Simulation summary

When AgSn2Sb (#123) is calculated with DFT-LDA, the formation energy is 0.12 eV/atom.
We ran GGA-PBEsol on Pd2AuTl (P42/mmc) and found that its formation energy is -0.15 eV/atom.